Q: What does r²SCAN give for Li2TlI3 (P-4m2) (at 2 GPa)?
A: The static k value is 11.0.

Q: What does r²SCAN+D3(BJ) give for C2F6S (P2_1/m) (under an applied pressure of 2 GPa)?
A: The volume is 11.9 Å3/atom.